Simulation summary

Within hybrid DFT (HSE06), tungsten replacing titanium (W(Ti)) in tetragonal TiSrO3 (charge +1, spin 1/2, about C1 symmetry, nucleus: Ti with 6 O at 1.88 to 2.02 Å, 3.92 Å from the atom with the most spin) (remark: hardly checked against measurements for such a metal; some of the distortion may be the host's own; the orbital term is left out, and may be large) is found to have a ⁴⁷Ti anisotropic hyperfine coupling b (A∥ = a + 2b) of 1.40 MHz.